Calculations on scandium gallium oxide (ScGaO3) in R32 (at the lattice parameters of ScAlO3) with PBE (remark: doubtful) yield a m_h* (harmonic average over directions) of 2.429 m0.